DFT results

Task: estimate the DFT-PBEsol result for P substituting for O in baddeleyite-type NbNO [P21/c] (12.5% P).
Answer: unit-cell edge length a 4.978 Å, b-axis lattice constant 5.123 Å, c lattice constant 5.186 Å, average of the 3 shortest interatomic distances from the doping site 2.218 Å and per-atom volume change ΔV/V0 2.585 %

Q: What does PBE+D3(BJ) give for Li3Bi(0001) [P6_3/mmc, hexagonal] (12.7-Å-thick slab)?
A: The ionization potential (IP) is 2.89 eV.
In experiments on Li3Bi (Fm-3m), the ionisation energy is 3.6 eV (photoemissive threshold).